DFT results

Q: What does r2SCAN give for the substitutional Cu-Cl pair (both on Mo sites) in cubic Mo (No. 229) (108-site supercell, 2.40 Å apart on lattice sites 2.73 Å apart, no shared host neighbours)?
A: The shortest Cl-Mo distance is 2.57 Å and the displacement of Cl off the lattice site is 0.61 Å.